Calculated properties

crystal  space group  method  energy of formation [eV per atom]
LaSc$_2$ZnN  P4/mmm, #123  DFT-PBEsol  -0.8